DFT results

Compound & Space group & Case & Method & Remark & C_Q(¹⁷O) [MHz] & Atomic spin population (Voronoi partitioning) [electrons] \\
\hline
alpha-quartz SiO2 & P3221 & N on O's site next to P on Si's site, charge +1, spin 1/2, about C1 symmetry, nucleus: O with 2 Si at 1.60 to 1.62 Å, 2.69 Å from the atom with the most spin & r2SCAN on HSE06 geometries & - & -5.05 & 0.046 \\
baddeleyite-type HfO2 & - & W interstitial defect, charge -3, spin 1/2, about C1 symmetry, nucleus: O with 3 Hf at 2.05 to 2.09 Å, 3.0 Å from the atom with the most spin & r2SCAN on HSE06 geometries & this charge is never the stable one & 0.76 & 0.084 \\
alpha-Al2O3 & R-3c & P on Al's site, charge +1, spin 1/2, about C3 symmetry, nucleus: O with 4 Al at 1.85 to 2.00 Å, 4.15 Å from the atom with the most spin, mean of 3 alike & r2SCAN on HSE06 geometries & this charge is never the stable one & 2.49 & 0.004 \\